* barium manganese tin telluride Ba2MnSnTe5 in Cmc21, 119Sn Mössbauer spectroscopy: r2SCAN+rVV10 isomer shift against CaSnO3 or SnO2 (Sn) 1.99 mm/s, quadrupole splitting (Sn) -0.33 mm/s, field gradient Vzz (Sn) 3.71 ×10²¹ V/m², field gradient's asymmetry (Sn) 0.61
* Mg4NiPt3 in I4/mmm: DFT-r2SCAN electrons per atom (filled shells, Ni 3d) 9.1, band centre from the Fermi level (filled shells, Ni 3d) -1.44 eV, electrons per atom (filled shells, Pt 5d) 9.4, band centre from the Fermi level (filled shells, Pt 5d) -3.45 eV
* Ba-Ca-Pt compound BaCa2Pt2 in Cmc21: DFT-r2SCAN formation energy -0.82 eV per atom
* Ca3AsN in Pm-3m: DFT-HSE06 calculated band gap 1.50 eV
* CrTiSbO6 in P42nm: r2SCAN+U mean Bader basin volume (Cr) 7.7 Å³, mean Bader basin volume (Ti) 6.8 Å³, mean Bader basin volume (Sb) 8.8 Å³, mean Bader basin volume (O) 12.2 Å³
* chromium rhodium carbide Cr2RhC in R3m: DFT-r2SCAN states at the Fermi level 0.82 per eV per atom
* C16H12BrClO2S in P-1: r2SCAN+rVV10 volume 11.1 Å³ per atom
* Sr-Ca-Zn compound Sr2Ca2Zn3 in R-3m: DFT-r2SCAN reflectance (450 nm) 54 %, reflectance (550 nm) 55 %, reflectance (633 nm) 60 %, reflectance (650 nm) 61 %